Simulation summary

[r²SCAN] oxygen vacancy with incorporated hydrogen near the interface between amorphous La2O3 and the amorphous HfO2 beneath it, 0.5 Å into the amorphous HfO2 from interface 1 (remark: one site in one model; shallow levels aren't counted; the passivant doesn't stay bonded at the defect; includes a wider rearrangement of the stack): energetically favored charge state with the Fermi level at the top of the valence band of amorphous La2O3 = 3 e, defect charge state with the Fermi level at the conduction band edge of amorphous La2O3 = -1 e